Simulation summary

crystal, space group, system, functional, AMSET hole drift mobility at T = 300 K [cm² V⁻¹ s⁻¹], "p-type Seebeck coefficient S (10¹⁹ cm⁻³, 300 K, AMSET) [uV/K]", maximum p-type power factor at 300 K from AMSET [μW/(cm K²)]
CuCd2GaTe4, I-42m, "temperature: 300, carriers: holes, doping: 19", AMSET in r2SCAN with spin-orbit coupling, 80, 294, 25.6